When BF2H2N (No. 36) is calculated with r2SCAN+rVV10, the B 2p orbital occupancy per atom is 1.0, the barycentre of the filled part of the B 2p band referenced to the valence band edge Ev is -4.46 eV, the N 2p orbital occupancy per atom is 4.2, the barycentre of the filled part of the N 2p band referenced to the valence band edge Ev is -3.95 eV, the H 1s orbital occupancy per atom is 0.4 and the barycentre of the filled part of the H 1s band referenced to the valence band edge Ev is -4.80 eV.
When Ba4IrAu (C2/c) is calculated with r2SCAN+rVV10, the density of states at the Fermi energy is 0.55 per eV per atom.
We ran r²SCAN on FeSc2S4 (Fd-3m) and found that its largest sphere-integrated spin magnetisation is 3.34 Bohr magnetons.
We ran r²SCAN on CaLa4Y (No. 123) (remark: metallic, and in good metals electrons carry most of the heat) and found that its Pugh ratio (K/G) is 1.59, its longitudinal wave velocity is 2.97 km/s, its vt is 1.74 km/s, its mean sound speed is 1.93 km/s, its ΘD is 170 K and its amorphous limit of the lattice thermal conductivity is 0.32 W m⁻¹ K⁻¹.
We ran r²SCAN on dinickel boride (No. 225) and found that its reflectance at a wavelength of 450 nm is 45 %, its reflectance at a wavelength of 550 nm is 56 %, its reflectance at a wavelength of 633 nm is 66 % and its reflectance at a wavelength of 650 nm is 66 %.
When Li2SnCl6 (P-31m) is calculated with r2SCAN+rVV10, the basal-plane hole effective mass is 10 mₑ and the hole effective mass along c is 1.4 mₑ.
We ran r²SCAN on N4OSc5 (No. 71) and found that its stiffness matrix element C11 is 429 GPa, its stiffness matrix element C12 is 104 GPa, its stiffness matrix element C13 is 93.3 GPa, its stiffness matrix element C22 is 425 GPa, its stiffness matrix element C23 is 105 GPa and its stiffness matrix element C33 is 419 GPa.
We ran r²SCAN on TmPtAs (P63/mmc) and found that its formation energy from the elements is -1.4 eV atom⁻¹.
When Rh2Si2Sr (No. 70) is calculated with r²SCAN, the electric field gradient (EFG) Vzz at strontium nuclei is 4.27 ×10²¹ V/m², the quadrupole asymmetry parameter for strontium is 0.38, the absolute value of eQV_zz/h at the strontium nucleus is 31.5 MHz, the highest Sr NQR frequency is 5.19 MHz, the electric field gradient (EFG) Vzz at rhodium nuclei is 1.34 ×10²¹ V/m² and the quadrupole asymmetry parameter for rhodium is 0.76.
We ran r2SCAN+rVV10 on C8H14O10S2 (P21) and found that its C 2p orbital occupancy per atom is 2.7, its barycentre of the filled part of the C 2p band referenced to the valence band edge Ev is -5.01 eV, its H 1s orbital occupancy per atom is 0.6, its barycentre of the filled part of the H 1s band referenced to the valence band edge Ev is -5.09 eV, its O 2p orbital occupancy per atom is 4.7 and its barycentre of the filled part of the O 2p band referenced to the valence band edge Ev is -3.33 eV.
We ran r2SCAN+rVV10 on Ag2Cl8PbZr (No. 2) and found that its DOS effective mass md* of the conduction band is 6.1 mₑ, its effective density of states in the conduction band at room temperature is 3.8e+20 cm^-3, its gap to the next-higher conduction band is 0.04 eV, its effective hole mass is 2.1 mₑ, its valence band DOS mass is 4.9 mₑ and its effective density of states at the valence band edge at room temperature is 2.7e+20 cm^-3.
We ran r²SCAN on LaNi4Sn6 (No. 42) and found that its computed energy band gap is 0.0 eV.